- W2MoS5Se, sheet: GFN1-xTB (tight binding) calculated direct gap E<sub>g</sub>,dir 1.711 eV
- CdGe<sub>2</sub>I<sub>6</sub> (space group P-3m1, trigonal), +3% biaxial strain parallel to (0001), zero out-of-plane strain: PBE0@PBE calculated direct gap E<sub>g</sub>,dir 3.446 eV
- Ru<sub>2</sub>NiSi<sub>6</sub> (space group P-3m1, trigonal): LAK density of states within about 0.2 eV of the Fermi energy 0.395 states/eV per atom
- WMoSi (space group P3m1): DFT (PBEsol) heat of formation 0.15 eV per atom
- MoTeSe (space group R3m, rhombohedral), (0001) in-plane biaxial strain of +2%: PBE+D3(BJ) ΔE vs. the undeformed cell 9.083 meV atom⁻¹, average in-plane normal stress (+ tensile, − compressive) 3.412 GPa
- LiSbTi2S6 (space group R3), +1.5% uniaxial strain along [0001], other dimensions held: DFT (PBE) (remark: doubtful) directional harmonic mean hole mass ⟨1/m<sub>h</sub>*⟩⁻¹ 1.940 mₑ
- ordered TiSi<sub>0.5</sub>Ge<sub>1.5</sub> (space group C2, monoclinic): WC density of states within about 0.4 eV of the Fermi energy 0.367 states/eV per atom
- Mg<sub>2</sub>Zn<sub>5</sub>O<sub>7</sub> (space group R3m, rhombohedral), under 4 GPa pressure: DFT (r2SCAN) ΔV/V -2.599 %
- BaSrTi2O6 (space group Fm-3m): SevenNet-l3i5+D3(BJ) (machine-learned potential) volume 12.5 A^3/atom
- CdI2-type platinum diselenide: PBE+D3(BJ) bulk modulus B<sub>0</sub> 71 GPa
- IrCuAl<sub>2</sub> (space group P4/mmm, tetragonal), under 4 GPa pressure: DFT (PBEsol) ΔV/V -2.095 %
- AlB3P4 (space group Imm2), at 2 GPa: GFN1-xTB (tight binding) volume 16.9 A^3/atom
- GaIn2BN4 (space group Cm), at 6 GPa: DFT (PBE) directional harmonic mean hole mass ⟨1/m<sub>h</sub>*⟩⁻¹ 0.219 mₑ
- ordered AlP<sub>0.5</sub>As<sub>0.5</sub> (space group P3m1, trigonal), under 2 GPa pressure: GW (G0W0@PBEsol) calculated direct gap E<sub>g</sub>,dir 2.616 eV
- ZrWMo (space group Imma, orthorhombic), (001) in-plane biaxial strain of +1%: LDA (VWN) density of states within about 0.2 eV of the Fermi energy 0.513 states/eV per atom
- CuMn<sub>2</sub>AsSe<sub>4</sub> (space group Cm, monoclinic), (001) in-plane biaxial strain of +2%: DFT (PBEsol) volume 22.9 A^3/atom